## ordered Mg1.5Zn0.5SiO4 (space group R-3m)
hybrid DFT (HSE06) results
computed VBM–CBM gap: 5.61 eV

## Zr3Ta3Mo2Si4 (space group Amm2), [100], [001] shear strain component = +2.4%
DFT (r2SCAN) results
mean nearest-neighbor separation: 2.616 Å
minimum first-shell coordination distance d_min of Ta: 2.607 Å
longest Ta bond length in the first coordination shell: 3.357 Å

## WN (space group P-6m2), with the lattice vectors of TaN
DFT-PBE results
mean nearest-neighbor separation: 2.238 Å
average distance from the W site to its 6 nearest neighbors: 2.238 Å

## ordered Mg0.5Zn0.5O (space group I-42d), biaxially strained by +0.5% in the (100) plane
DFT-PBEsol results
E_strained − E_unstrained: 0.141 meV atom⁻¹
avg. in-plane stress (+ = tension): 0.450 GPa

## HfSSe, free-standing 2D crystal
hybrid DFT (HSE06) results
remark: doubtful
EA: 4.80 eV

## Ba2AgSb (space group Fm-3m)
PBE+D3(BJ) results
lowest optical phonon frequency at Γ (imaginary shown as negative): 61.49 1/cm

## W2C (space group P-31m), biaxially strained by -1.5% in the (0001) plane
PET-OMAD-S (machine-learned potential) results
E_strained − E_unstrained: 5.703 meV atom⁻¹
avg. in-plane stress (+ = tension): -4.910 GPa

## NbTi3O8 (space group P2/m), [010], [001] shear strain component = +3%
GFN1-xTB (tight binding) results
remark: doubtful: the cells may differ in a second way, such as a distortion that only some of them made, so their differences needn't come from the stated change
electronic DOS in a window of about ±0.4 eV centered on the Fermi energy: 0.328 states/eV per atom
E_strained − E_unstrained: -0.326 meV atom⁻¹
τ_shear: 1.916 GPa

## Cd2PCl (space group P3m1)
DFT-PBE results
calculated density: 4.117 g/cm3
mean nearest-neighbor separation: 2.567 Å
length of lattice vector a: 4.362 Å
cell length c: 7.128 Å
average distance from the P site to its 4 nearest neighbors: 2.515 Å

## TaTi3Si4 (space group Pmmm), under an applied pressure of 3 GPa
LAK results
electronic DOS in a window of about ±0.2 eV centered on the Fermi energy: 0.514 states/eV per atom

## LaLuO3 (space group P3m1)
DFT-PBEsol results
length of lattice vector a: 3.729 Å
cell length c: 5.855 Å
calculated density: 8.522 g/cm3
mean nearest-neighbor separation: 2.255 Å
minimum first-shell coordination distance d_min of O: 2.117 Å
longest O bond length in the first coordination shell: 3.084 Å

## ordered Si0.5Ge0.5 (space group P6_3/mmc), under an applied pressure of 2 GPa
DFT (r2SCAN) results
atomic volume: 17.4 Å³/atom